Simulation summary

Calculations on rhodium interstitial migration in cubic CoSi2 (Fm-3m) with r2SCAN (remark: not checked against measurements) yield a migration barrier in all three dimensions of 2.64 eV and a formation energy of the highest transition state for Rh migration, referenced to bulk Rh of 1.84 eV.